DFT results

CdCl6InK (space group P312) by PET-MAD-S 1.6+D3(BJ) (machine-learned potential) -> atomic volume 29 Å^3/atom
Ag2Cl6LiP (space group R3) by rev-vdW-DF2 -> atomic volume 32 Å^3/atom
Ag3Ga2ScSe6 (space group I-4) by PET-MAD-S 1.6 (machine-learned potential) -> atomic volume 26 Å^3/atom
FeO6Pb2Sb (space group Fm-3m) by PET-OMat-S (machine-learned potential) (remark: not the ground state) -> atomic volume 13 Å^3/atom
PtS6SnTi (space group R3), +1% biaxial strain in the (0001) plane by r2SCAN+D3(BJ) -> atomic volume 21 Å^3/atom
WAl8 (space group I4/mmm), +2% biaxial strain in the (001) plane by r2SCAN+rVV10 -> atomic volume 16 Å^3/atom
C4H20Cl6Ir2O6 (space group P-1), -0.8% biaxial strain in the (001) plane by r2SCAN+D3(BJ) -> atomic volume 11 Å^3/atom
GeInSc2Sr (space group I4mm) by BEEF-vdW -> atomic volume 27 Å^3/atom
CuFO2 (space group C2221), -3% biaxial strain in the (001) plane by vdW-DF-C09 -> atomic volume 10 Å^3/atom
Cl6Hf2Li (space group P-31m) by AM05 -> atomic volume 22 Å^3/atom
BaGeO5Zr (space group C2/c) by MACE-MPA-0 (machine-learned potential) -> atomic volume 16 Å^3/atom
NiP2Si (space group P-4m2), P-4m2 order by DFT (PBEsol) -> atomic volume 16 Å^3/atom